Simulation summary

Compound	Space group	System	Method	Remark	Ionization energy [eV]
Mg2AgAlS4	I-42m	(100) surface, 5.7 Å film	PBEsol+D3(BJ)	-	5.89
AgCd2AlO4	I-42m	(100) facet, 7.6 Å film	HSE06	-	7.43
SrCa2Te3	Immm	(010) surface, 12.8 Å film	r²SCAN+D3(BJ)-ATM	-	4.82
ScSeS	C2/m	(001) facet, 5.0 Å film	HSE06	-	5.81
ordered CdS0.25Se0.75	C2/m	(010) facet, 7.9 Å film	HSE12s	doubtful: this k-mesh is coarse for a metal	5.59
LiAlTe2	I-42d	(110) surface, 11.2 Å film	PBEsol	-	5.73
Ba2Si	Pnma	(001) surface, 14.9 Å film	HSE06	-	2.10
ordered MgS0.8Se0.2	I4/mmm	(100) facet, 5.6 Å film	HISS	-	4.73
InAlS3	-	P substituting for S (PS) (site 1 of 3) in a sheet, 1 in 24	LDA	doubtful	6.48
BaAuSbTe3	P2_1/m	(010) facet, 6.7 Å film	vdW-DF2	-	4.57
Rb2TeCl6	I4/m	(101) surface, 17.7 Å film	PBEsol	-	6.13
ZrTi2SnSe8	P2/m	free-standing 2D crystal, 1 layer	r²SCAN+D3(BJ)	-	5.83
BaMgSi	Pnma	(010) facet, 9.5 Å film	HSE06	-	3.01
strontium selenite	Pnma	(100) facet, 6.2 Å film	r2SCAN	-	5.83
Li2Nb2Se3S	P3m1	(11-20) surface, 6.9 Å film	HISS	-	4.33
strontium trisulfide	Aea2	(100) facet, 6.7 Å film	HISS	-	5.67
YGe2NbO6	Amm2	(010) facet, 9.3 Å film	r²SCAN+D3(BJ)-ATM	-	6.49
CaLaAsSe	R3m	(11-20) surface, 10.7 Å film	HSE06	-	4.06
Sr2GeNAs	P2_1/m	(010) facet, 7.9 Å film	LDA	-	2.85
Cs2RbFeF6	Fm-3m	(110) facet, 6.5 Å film	r²SCAN+rVV10	-	5.67
magnesium sesquicarbide	C2/m	(010) facet, 9.3 Å film	N12	-	3.94
In3Ga2PAs4	Cm	(010) surface, 6.2 Å film	r²SCAN+rVV10	-	5.27
RbTlAu2I4	I222	(001) surface, 4.3 Å film	SCAN+rVV10	doubtful: the result may owe much to the strain of another method's geometry	6.22
CsLaSTe	R3m	(11-20) facet, 8.9 Å film	r2SCAN	-	4.25